Simulation summary

r²SCAN+rVV10 predicts that the etch step (*O)SiF3 + H2O(g) → *OH + SiF3(OH)(g) (H2O breaking the last Si-O back bond; once the site has reacted with 2 HF) on α-quartz SiO2(10-10) with 7.6 vicinal silanols per 100 Å² (supercell cross-section 1.31 nm²) has a ZPE correction to the activation energy from the adsorbed state of -0.10 eV, a zero-point energy difference, transition state minus isolated reactants of 0.02 eV, a zero-point contribution to the adsorption energy of the reactant of 0.11 eV and a zero-point contribution to ΔE_rxn from separated reactants to separated products of 0.04 eV. r²SCAN+rVV10 gives the etch step (*Ge)GeHCl2 + HF(g) + H2O(g) → *GeH + GeHCl2F(g) + H2O(g) (HF breaking the last Ge-Ge back bond, with H2O as the proton's relay) on H-terminated Ge(111) (one H per surface Ge atom) (supercell cross-section 1.25 nm²) a ZPE correction to the activation energy from the adsorbed state of 0.00 eV, a zero-point energy difference, transition state minus isolated reactants of 0.16 eV, a ZPE correction to the coadsorption energy of both molecules before reaction of 0.16 eV and a zero-point contribution to ΔE_rxn from separated reactants to separated products of 0.00 eV.